Calculated properties

When orthorhombic BaSrAuSi3 [#69] is calculated with DFT (r2SCAN), the compression modulus is 66 GPa.